Computed values

indium phosphide, Ir at the In position, ground-state structure at each charge state q by DFT (r2SCAN) (remark: the spin is unsure) => isotropic principal value of the elastic dipole (positive if it expands the crystal) (charge -1, Fermi level at the valence band top) -6.5 eV
gallium antimonide, Sb on the Ga site, ground-state structure at each charge state q by DFT (r2SCAN) (remark: not checked against measurements) => isotropic principal value of the elastic dipole (positive if it expands the crystal) (charge +1, Fermi level at the valence band top) 7.5 eV